With DFT-r2SCAN, we obtain for an O vacancy complexed with C substituting for O in theta-Al2O3 (in the lowest-energy configuration along its migration path) (remark: depends on the cell's size; not checked against measurements) a lowest principal value of the elastic dipole (positive if it expands the crystal) (charge 0) of -29.1 eV, a middle principal value of the elastic dipole (positive if it expands the crystal) (charge 0) of 8.8 eV and a highest principal value of the elastic dipole (positive if it expands the crystal) (charge 0) of 20.6 eV.
With DD-r2SCAN, we obtain for S substituting for O complexed with C substituting for O in m-HfO2 (lowest-energy structure taken separately for each charge) (remark: not checked against measurements) a lowest principal value of the elastic dipole (positive if it expands the crystal) (charge -2, Fermi level at the valence band top) of 8.4 eV, a middle principal value of the elastic dipole (positive if it expands the crystal) (charge -2, Fermi level at the valence band top) of 20.1 eV and a highest principal value of the elastic dipole (positive if it expands the crystal) (charge -2, Fermi level at the valence band top) of 31.8 eV.